Calculated properties

| compound | symmetry | theory | volume [Å³ per atom] |
|---|---|---|---|
| RbIBr2 | C2/m | r²SCAN | 38.2 |
| AlNbZrC | P-3m1, No. 164 | GGA-PBEsol | 15.6 |
| Ru6WTi5 | Immm, No. 71 | GGA-PBEsol | 14.2 |
| MgZr2As2 | P4/mbm | PET-OMAD-S (machine-learned potential) | 18.7 |
| Cu3MnSc4 | Pmmm, No. 47 | GGA-PBEsol | 16.3 |
| CuRb2Cs3Sb2 | R-3m, No. 166 | GGA-PBEsol | 40.3 |
| Co2CaN2 | I4/mcm, No. 140 | WC | 13.5 |
| BiBa2KO5 | Immm, No. 71 | HSE06 | 18.7 |
| AlInAuCuTe4 | C2, No. 5 | GGA-PBEsol | 29.5 |
| Sn4NiCoPd | P1, No. 1 | GGA-PBEsol | 18.3 |
| ScTiPt | P-62m | rVV10+SOC | 18.9 |
| Sn2NiCu5 | Pmm2, No. 25 | MACE-MPA-0 (machine-learned potential) | 14.1 |
| Al4Cr3MnB4 | Cm, No. 8 | HSE06 | 11.1 |
| GaAl5AgSr | P4mm, No. 99 | HSE06 | 20.4 |
| Bi2CdMgNaRb | Pmm2, No. 25 | GGA-PBEsol | 33.0 |
| BiAg2Ca4SbS8 | C2/m, No. 12 | HSE06 | 22.7 |
| ZrSeH2 | R3m | HSE06 | 12.2 |
| PbSnIn2Ta8C4 | Imm2, No. 44 | r²SCAN | 15.8 |
| In4Ag4Te3Se5 | P1, No. 1 | r²SCAN | 30.2 |
| MgMn2O8 | P-3m1 | r2SCAN+rVV10 | 13.0 |
| SnTiSrBaO6 | F-43m, No. 216 | r²SCAN | 13.1 |
| ScLu3Ge4 | Cm, No. 8 | r²SCAN | 20.5 |
| Al2AgAu2Ca | P-3m1, No. 164 | GGA-PBEsol | 19.1 |
| Zn3Au2Y3 | Cmcm, No. 63 | PET-OMAD-S (machine-learned potential) | 20.7 |